{"formula": "SrMg5Zn2", "sg": "Immm", "case": "Ag_Mg (10-fold site), 1-in-15 replacement", "xc": "r2SCAN", "substitution energy [eV]": -0.12}
{"formula": "Ba2NiF6", "sg": "P-3m1", "xc": "SCAN+rVV10", "energy of formation [eV per atom]": -3.67}
{"formula": "BaBiCuS3", "sg": "Cmcm", "xc": "r2SCAN", "lattice constant a [Å]": 4.083, "lattice constant b [Å]": 13.49, "lattice constant c [Å]": 10.51, "density [g/cm³]": 5.810, "mean distance to the nearest neighbour [Å]": 2.581, "mean distance from Ba to its 6 nearest neighbours [Å]": 3.207}
{"formula": "HfIrGe", "sg": "P63mc", "xc": "LDA", "density of states within about 0.4 eV of the Fermi level [states/eV per atom]": 0.594}
{"formula": "RuCu3Al6", "sg": "P3m1", "case": "neutral Cu_i, periodic cell with 40 atoms", "xc": "r2SCAN", "largest shift of a host atom [Å]": 0.363}
{"formula": "Ti2Ag5(110)", "sg": "I4/mmm", "case": "t_film = 4.1 Å", "xc": "r2SCAN", "work function [eV]": 4.10}
{"formula": "CaRh2B2", "sg": "Fddd", "case": "neutral V_B, periodic cell with 30 atoms", "xc": "PBEsol", "density of states within about 0.4 eV of the Fermi level [states/eV per atom]": 0.249}
{"formula": "MnSb2", "sg": "Pa-3", "xc": "vdW-DF-cx", "net moment [μB per atom]": 1.02}